Calculated properties

According to HSE06 on r2SCAN geometries, an O atom (neighbours In at 2.07 Å (which has 4 O), In at 2.13 Å (5 O), In at 2.13 Å (5 O); 2.58 Å from the defect) at an O vacancy with one H 3.2 Å away (charge 0; as H on metal; the missing O was bonded to 3 In and 1 Ga; the metals nearest to the vacant site are In at 1.9 Å, Zn at 2.1 Å, In at 2.3 Å, Ga at 3.0 Å and Ga at 3.5 Å) in amorphous InGaZnO$_4$ with a low mass density of 5.53 g cm⁻³ (remark: a learned potential made the glass; this form is never the stable one in HSE06) has a net s spin on the atom (in its PAW sphere) of 0.012 electrons and a net p spin on the atom (in its PAW sphere) of 0.051 electrons.